r2SCAN run on Ba2In2O5 [P4/mmm] finished: lattice constant a = 4.212 Å, lattice constant c = 8.351 Å, density = 6.550 g/cm³, mean distance to the nearest neighbour = 2.271 Å
rVV10 run on rhombohedral Br1 H2 Lu1 [No. 166] finished: bulk modulus = 43 GPa